DFT results

| Formula | Space group | Case | Theory | Result | experiment |
|---|---|---|---|---|---|
| stannite Cu₂CdSnS₄ | - | +2.4% [001] uniaxial strain, lateral dimensions fixed | HSE06 | calculated E_gap 1.17 eV | unstrained Cu2CdSnS4 (tetragonal, I-42m): band gap = 1.39 eV |
| trigonal SrSn₂S₃ | P-3m1, No. 164 | constrained to the CaSn₂S₃ lattice | HSE06 | calculated E_gap 0.82 eV | - |
| trigonal RbGeAs | P3m1, No. 156 | - | PBEsol+D3 | lowest zone-center optical phonon frequency (negative if imaginary) 74.45 cm^-1 | - |
| orthorhombic Ru₃Rh | Pmm2, No. 25 | - | LDA | DOS within ~0.2 eV of EF 0.848 states/eV per atom; mean Fermi speed 5.299 10⁵ m/s | - |
| tetragonal Ra₂SrHf₂O₇ | I4/mmm, No. 139 | - | HISS+SOC | average volume per atom 15.9 Å^3/atom | - |
| trigonal Mg₅HgS₂Te₄ | P3m1, No. 156 | - | r2SCAN | ΔHf -1.06 eV per atom | - |
| cubic Ru₃Pt | Pm-3m, No. 221 | - | PET-OMAD-S (machine-learned potential) | transverse acoustic velocity vT in polycrystalline form 3.654 km s⁻¹; Debye temperature from elastic constants 503.7 K | - |
| tetragonal TiRh₂Ge₂ | I4/mmm, No. 139 | (001) plane strained biaxially by +3%, remaining dimensions unchanged | LDA | calculated E_gap 0.00 eV | - |
| tetragonal SrHg₃Ga | I4mm, No. 107 | +1.5% [100] uniaxial strain, lateral dimensions fixed | r2SCAN | calculated E_gap 0.00 eV | - |
| orthorhombic YAg₂Ga₂ | Fmmm, No. 69 | - | HSE06 | DOS within ~0.4 eV of EF 0.421 states/eV per atom | - |
| α′-Ag₃In | - | shear strain of +3.6% between the [110] and [001] directions | LDA | calculated E_gap 0.00 eV | - |
| tetragonal ordered Ba₀.₅Sr₀.₅La₂MgO₅ | I422, No. 97 | - | SevenNet-l3i5+D3(BJ) (machine-learned potential) | ΔHf -3.14 eV per atom | - |